Calculated properties

| Crystal | Space group | Case | Theory | Remark | Result |
|---|---|---|---|---|---|
| cubic Cu | Fm-3m, no. 225 | F–vacancy complex, vacancies in equilibrium, under 1 bar each of HF and H2, if no compound forms | PBEsol on rescaled r2SCAN geometries | not checked against measurements; it has a very soft mode at the vacancy, so its vibrations are rough | common logarithm of the equilibrium F-to-host atom ratio in solid solution at 100 °C -34.3; common logarithm of the equilibrium F-to-host atom ratio in solid solution at 400 °C -20.0; common logarithm of the equilibrium F-to-host atom ratio in solid solution at 800 °C -13.2 |
| gaseous SnF4(OMe2) | - | name: (dimethyl ether)tetrafluorotin | binary-encounter-Bethe (BEB) theory on Hartree-Fock orbitals with an ωB97M-V threshold | not checked against measurements | σ_ion (total, electron impact, 15 eV) 0.192 Å²; σ_ion (total, electron impact, 20 eV) 1.64 Å²; σ_ion (total, electron impact, 30 eV) 5.77 Å²; σ_ion (total, electron impact, 50 eV) 10.2 Å²; σ_ion (total, electron impact, 70 eV) 12.0 Å²; σ_ion (total, electron impact, 100 eV) 12.7 Å² |